{"compound": "BaPd3Ge (barium palladium germanide)", "space_group": "Imma", "system": "neutral vacancy on the palladium sublattice (site 2 of 2), 30-atom simulation cell", "method": "DFT (PBEsol)", "density of states within about 0.4 eV of the Fermi level [states/eV per atom]": 0.419}
{"compound": "D022 VAl3", "space_group": "I4/mmm", "system": "Sn substituting for Al (site 2 of 2), 1 in 27", "method": "mBEEF", "remark": "doubtful: the average over energy may be far from the value at the Fermi level itself, and can even change the other way", "density of states within about 0.4 eV of the Fermi level [states/eV per atom]": 0.203}
{"compound": "TaNbAgS4 (tantalum niobium silver sulfide)", "system": "neutral vacancy on the tantalum sublattice in a sheet, 28-atom simulation cell", "method": "HSE12s+SOC", "density of states within about 0.4 eV of the Fermi level [states/eV per atom]": 0.378}
{"compound": "Ti2PdZn", "space_group": "F-43m", "method": "DFT (r2SCAN)", "density of states within about 0.4 eV of the Fermi level [states/eV per atom]": 0.762, "spin polarisation near the Fermi level [%]": 53.70, "largest spin moment on one atom [μB]": 1.260}